Calculated properties

compound & symmetry & method & remark & energy of mixing from Pb3ZnSTe3 and Pb3ZnSSe3 in the Amm2 structure [meV/atom] \\
\hline
Pb3 S1 Se2 Te1 Zn1 & No. 38 & r2SCAN & doubtful: the cell and its end members may not have kept one structure & 29.29 \\